Simulation summary

CoB (space group Pnma), -1.5% biaxial strain in the (001) plane / DFT (PBEsol) / first-shell Co bond distance (max.): 2.104 Å / strain perpendicular to the (001) plane: 1.312 %
CoFe6 (space group C2/m), -0.5% uniaxial strain along [001] / DFT (PBE) / first-shell Co bond distance (max.): 2.457 Å / average transverse strain: 0.121 %